Simulation summary

cubic xenon (Xe) [Im-3m, no. 229] / PBEsol+D3(BJ)-ATM / effective mass of electrons: 0.38 m_e